Crystal & Space group & System & observed & Method & Remark & Result \\
\hline
NiPdFe₂Mn₂ & P2/m & - & - & MACE-MPA-0 (machine-learned potential) & - & modulus of rigidity (Hill average) 69.40 GPa; Young's modulus (Voigt–Reuss–Hill average) 169.2 GPa; Poisson's ratio νH in the Hill approximation 0.219; aggregate compressional wave velocity VP 4.738 km s⁻¹; vt (polycrystal) 2.843 km s⁻¹; Debye temperature (elastic) 403.9 K \\
Li2ScRhO4 & P2/m & - & - & PBEsol & - & formation enthalpy -2.2 eV atom⁻¹ \\
Sr2AlO4 & I4/mmm & - & - & WC & - & formation enthalpy -3.0 eV atom⁻¹ \\
rhombohedral perovskite potassium metaniobate & - & +1% equibiaxial strain in (11-20) & - & r²SCAN & - & strain energy per atom 1.932 meV per atom; average in-plane stress (tensile positive) 2.335 GPa \\
Al₂CuPt & Fm-3m & - & - & PET-OMAD-S (machine-learned potential) & - & modulus of rigidity (Hill average) 24.63 GPa; Young's modulus (Voigt–Reuss–Hill average) 70.12 GPa; elastic stiffness coefficient c11 152.9 GPa; elastic stiffness coefficient c12 152.1 GPa; elastic stiffness coefficient c44 80.21 GPa; Poisson's ratio νH in the Hill approximation 0.423 \\
PdNbHf & P4/nmm & - & - & PET-OMat-S (machine-learned potential) & - & mean atomic volume 18 Å³ per atom \\
ZnPtMg & Amm2 & - & - & HISS & - & calculated E_gap 0.0 eV \\
epsilon-bismuth sesquioxide & - & -3% equibiaxial strain in (100) & unstrained Bi2O3 (phase not stated): band gap 2.8 eV (300 K, direct) & DD-r2SCANH & - & calculated E_gap 3.7 eV \\
Ti₂SnPb₃O₉ & P4mm & - & - & HSE06 & - & mean atomic volume 14 Å³ per atom \\
Zn₂TiSi & P4/mmm & - & - & rSCAN & - & mean atomic volume 14 Å³ per atom \\
Ca₂N₂S & C2/c & - & - & HSE06 & - & bulk elastic modulus 55 GPa \\
AlZnCuAu & F-43m & - & - & PET-OMat-S (machine-learned potential) & without LO-TO splitting & top zone-centre optical mode 219 cm^-1 \\